| formula | space group | functional | volume [Å³ per atom] |
|---|---|---|---|
| Ca2Ti3O8 | Cmmm | r2SCAN+rVV10 | 11.2 |
| YTc$_{3}$Si$_{2}$ | Cmcm | r2SCAN+rVV10 | 16.5 |